First-principles data

rev-vdW-DF2 run on α-cristobalite SiO2(101) slab bearing 4.9 single silanols (≡Si-OH) per square nanometer of surface, band of the O-H stretch of weakly hydrogen-bonded OH bonded to Si (the higher in wavenumber of 2 such; 2 modes per cell) at the reacting site before the step O-H* + SiMe2(NMe2)2 → O-SiMe2(NMe2)* + HNMe2, cell area 1.6 nm² (remark: such values missed their lab check in r2SCAN+rVV10) finished: harmonic band position averaged over modes with intensities as weights = 3622 1/cm
r2SCAN+rVV10 run on Ru(0001), with a quarter layer of O in hcp hollows (2×2), band of the scissor of CH2 bonded to C and Ru (one mode per cell) at the reacting site after the step Pt(MeCp)Me3 → C9H15Pt* + H* (Pt(MeCp)Me3 dissociates at a C-H bond of the ring's methyl), 1.0 nm² cell (remark: such values missed their lab check in r2SCAN+rVV10; the product may have lower forms) finished: harmonic frequency ω = 1401 1/cm, harmonic wavenumber after deuteration (H → D) = 1032 1/cm
DFT (PBEsol) run on hydroxyl-terminated monoclinic HfO2(-111) with 2.3 terminal and 2.3 bridged OH per nm², band of the symmetric Hf-O stretch of OH bonded to two Hf (one mode per cell) at the reacting site after the step O-H* + MoOCl4 → O-MoOCl3* + HCl, cell area 1.3 nm² (remark: such values missed their lab check in r2SCAN+rVV10; other bonds also changed, which the equation doesn't show; the product may have lower forms; less sure, as it couples to atoms that were held) finished: harmonic frequency ω = 503 1/cm
HSE06-D3(BJ) run on bare (100) facet of MgO, band of the rock of CH3 bonded to N (the highest in wavenumber of 3 such; one mode per cell) at the reacting site after the step SiMe3(NMe2) → SiMe3* + NMe2*, cell area 1.4 nm² (remark: such values missed their lab check in r2SCAN+rVV10; the product may have lower forms) finished: harmonic frequency ω = 1235 1/cm
rev-vdW-DF2 run on amorphous InGaZnO4 with 6.9 OH/nm², band of the O-H stretch of hydrogen-bonded OH bonded to two Zn (one mode per cell) at the reacting site after the step O-H* + Si(OEt)4 → O-Si(OEt)3* + EtOH, cell area 1.2 nm² (remark: such values missed their lab check in r2SCAN+rVV10; one small patch, and a learned potential made the glass; the product may have lower forms) finished: harmonic frequency ω = 3411 1/cm
DFT (PBEsol) run on (2×2)-O/Ir(111), 0.25 ML in fcc hollow sites, band of the bend of CH bonded to two C and Ru (the 3rd highest in wavenumber of 7 such; one mode per cell) at the reacting site after the step RuCp2 → C10H9Ru* + H* (RuCp2 dissociates at a C-H bond of a ring), cell area 1.0 nm² (remark: such values missed their lab check in r2SCAN+rVV10; the product may have lower forms) finished: harmonic frequency ω = 1213 1/cm
r2SCAN+rVV10 run on La2O3(0001) (hexagonal, hydroxylated, 10.0 OH/nm²), band of the O-H stretch of OH bonded to three La (the higher in wavenumber of 2 such; 3 modes per cell) at the reacting site before the step O-H* + MoO2Cl2 → O-MoO2Cl* + HCl, cell area 1.2 nm² (remark: such values missed their lab check in r2SCAN+rVV10; one of several forms of this termination) finished: harmonic band position averaged over modes with intensities as weights = 3812 1/cm, anharmonic frequency (Morse estimate) = 3624 1/cm, harmonic wavenumber after deuteration (H → D) = 2775 1/cm
r2SCAN meta-GGA run on θ-Al2O3 in C2/m, N on O's site next to interstitial H, charge 0, at a 3-fold site of O, Cs symmetry, local vibrational mode: the 2nd highest of 2, a bend or wag of H across its bond to N (remark: may lie within the host's longitudinal optical band) finished: harmonic frequency ω = 1012 1/cm, harmonic wavenumber after ¹⁴N → ¹⁵N isotopic substitution at the defect N atom = 1007 1/cm
r2SCAN+rVV10 run on clean Si(001)-2×1, band of the bend of GeH bonded to Ge and two Si (2 modes per cell) at the reacting site after the step SiHCl3(g) → SiCl3* + H* (at the two atoms of one dimer (bare Ge and bare Ge)), 2.4 nm² cell (remark: the product may have lower forms) finished: harmonic band position averaged over modes with intensities as weights = 559 1/cm, harmonic wavenumber after deuteration (H → D) = 400 1/cm
rev-vdW-DF2 run on bare Mo(110), band of the rock of CH3 bonded to C (mixed with the twist of CH2 bonded to C and three Mo; the lower in wavenumber of 2 such; one mode per cell) at the reacting site before the step Et* → CH2=CH2* + H* (earlier: Et is adsorbed alone), 1.1 nm² cell (remark: such values missed their lab check in r2SCAN+rVV10) finished: harmonic frequency ω = 924 1/cm
DFT (PBEsol) run on β-Si3N4(10-10) covered with NH2 (4.5 nm⁻²) and NH (4.5 nm⁻²), band of the Hf-N stretch of N bonded to two C and Hf (mixed with the rock of CH3 bonded to N; 2 modes per cell) at the reacting site after the step N-H* + Hf(NMe2)4 → N-Hf(NMe2)3* + HNMe2, cell area 1.3 nm² (remark: such values missed their lab check in r2SCAN+rVV10; the product may have lower forms; less sure, as it couples to atoms that were held) finished: harmonic band position averaged over modes with intensities as weights = 509 1/cm
RPBE at r2SCAN's lattice run on wurtzite aluminium nitride, B replacing Al complexed with Ga replacing Al, charge 0, Cs symmetry, local vibrational mode: the only one, mainly a stretch of N-B, in a phonon gap (remark: its lab check passed, but had no case like this) finished: harmonic frequency ω = 617 1/cm
PBEsol at r2SCAN's lattice run on cubic gallium monoarsenide, S replacing As complexed with the Ga vacancy, charge 0, C3v symmetry, local vibrational mode: the only one, 2-fold degenerate (remark: the ground state's spin is unsure; another spin is lower in r2SCAN; may lie within the host's longitudinal optical band) finished: harmonic frequency calculated in the 64-atom host supercell with one k-point = 289 1/cm
RPBE at r2SCAN's lattice run on ZB indium monophosphide, N replacing P complexed with the P vacancy, charge +1, C1 symmetry, local vibrational mode: the 3rd highest of 3 (remark: the structure may be metastable in r2SCAN) finished: harmonic frequency calculated in the 64-atom host supercell with one k-point = 390 1/cm
RPBE run on diamond-cubic germanium, N at a substitutional site complexed with Sn at a substitutional site, at the measured lattice, charge -1, Cs symmetry, local vibrational mode: the 2nd highest of 2 (remark: the structure may be metastable in r2SCAN) finished: harmonic frequency calculated in the 64-atom host supercell with one k-point = 492 1/cm
r2SCAN meta-GGA run on wurtzite GaN in P63mc, Ca on Ga's site next to Si on Ga's site, charge 0, C1 symmetry, local vibrational mode: the 9th highest of 9, in a phonon gap (remark: its lab check passed, but had no case like this) finished: harmonic frequency ω = 396 1/cm, wavenumber ν̃ in the harmonic approximation (Si-30 replacing Si-28 on the defect's Si site) = 390 1/cm, harmonic vibrational frequency with one ¹⁴N atom 1.80 Å from the defect's Si replaced by ¹⁵N = 394 1/cm
RPBE at r2SCAN's lattice run on cubic gallium monophosphide, O replacing P complexed with an interstitial H atom, charge +2, Cs symmetry, local vibrational mode: the 2nd highest of 4, a bend or wag of H across its bond to O finished: harmonic frequency calculated in the 64-atom host supercell with one k-point = 955 1/cm
r2SCAN meta-GGA run on zircon-type hafnium(IV) silicate, P replacing Si complexed with Y replacing Hf, charge 0, C2v symmetry, local vibrational mode: the only one (remark: its lab check passed, but had no case like this; may lie within the host's longitudinal optical band) finished: harmonic frequency ω = 1137 1/cm
r2SCAN meta-GGA run on bixbyite yttrium sesquioxide, F replacing O complexed with Si replacing Y, charge +2, C1 symmetry, local vibrational mode: the 4th highest of 4 (remark: its lab check passed, but had no case like this) finished: harmonic frequency ω = 730 1/cm, wavenumber ν̃ in the harmonic approximation (Si-30 replacing Si-28 on the defect's Si site) = 727 1/cm
HSE06 at r2SCAN's lattice run on 4H-carborundum, Be replacing Si complexed with an interstitial F atom, 4H polytype, charge -1, C1 symmetry, local vibrational mode: the 3rd highest of 5, in a phonon gap (remark: its lab check passed, but had no case like this) finished: harmonic frequency ω = 723 1/cm
DFT (PBEsol) run on 2H-tungsten(IV) selenide, O replacing Se complexed with the W vacancy, 2H polytype, at the measured lattice, charge -1, Cs symmetry, local vibrational mode: the highest of 4 (remark: the ground state's spin is unsure) finished: harmonic frequency ω = 594 1/cm
RPBE at r2SCAN's lattice run on c-boron nitride, N vacancy complexed with an interstitial H atom, charge +1, nearly C3v symmetry, local vibrational mode: the only one, mainly a stretch of B-H finished: harmonic frequency ω = 2153 1/cm
r2SCAN meta-GGA run on zinc-blende CdTe in F-43m, P on Te's site next to P on Te's site, charge +2, C1 symmetry, local vibrational mode: the 7th highest of 7 found about its light atoms (remark: may lie within the host's longitudinal optical band) finished: harmonic frequency ω = 164 1/cm
rev-vdW-DF2 run on bare W(110), band of the antisymmetric Ru-C stretch of CH2 bonded to C and Ru (mixed with the skeletal bend at C bonded to three C and Ru; torsion of CH3 bonded to C; 2 modes per cell) at the reacting site after the step Ru(dmbd)(CO)3 → Ru(dmbd)(CO)2* + CO* (dmbd = 2,3-dimethylbutadiene), 1.1 nm² cell (remark: such values missed their lab check in r2SCAN+rVV10; the product may have lower forms) finished: harmonic band position averaged over modes with intensities as weights = 321 1/cm
DFT (PBEsol) run on clean Si0.25Ge0.75(001)-2×1, band of the rock of CH3 bonded to Si (mixed with the wag of SiH2 bonded to C and Si; 2 modes per cell) at the reacting site after the step SiH3CH3(g) → SiH2CH3* + H* (at the two atoms of one dimer (bare Si and bare Si)), 2.5 nm² cell (remark: the product may have lower forms) finished: harmonic band position averaged over modes with intensities as weights = 822 1/cm
r2SCAN meta-GGA run on ordered Hf0.5Zr0.5O2 in Pc, #7, Si replacing Hf complexed with Ta replacing Hf, polar orthorhombic phase, Hf and Zr in alternate (001) planes, charge +1, C1 symmetry, local vibrational mode: the 2nd highest of 3, mostly of atoms other than the defect's Si (remark: its lab check passed, but had no case like this) finished: harmonic frequency ω = 879 1/cm, wavenumber ν̃ in the harmonic approximation (Si-30 replacing Si-28 on the defect's Si site) = 877 1/cm, harmonic vibrational frequency with ¹⁸O substituted for ¹⁶O at an O site 1.67 Å from the defect Si atom = 850 1/cm
r2SCAN meta-GGA run on diamond (carbon), Al at a substitutional site complexed with a native C interstitial, charge -2, Cs symmetry, local vibrational mode: the 5th highest of 5 found about its light atoms, mostly of atoms other than the defect's C (remark: the defect has a further local mode, which wasn't calculated) finished: harmonic frequency ω = 1399 1/cm, vibrational frequency in the harmonic approximation with the defect's C labelled as ¹³C rather than ¹²C = 1397 1/cm